Calculated properties

LDA predicts that GeSi6C3 (R3m) has a density of states within about 0.2 eV of the Fermi level of 0.214 states/eV per atom.